DFT results

BEEF-vdW predicts that InSc2N3 in Immm, no. 71 has a calculated energy gap of 1.21 eV.
GGA-PBEsol predicts that HfLi2RbCsSe4 in P2, no. 3 has a softest optical mode frequency at q = 0 (negative if unstable) of 23.93 1/cm.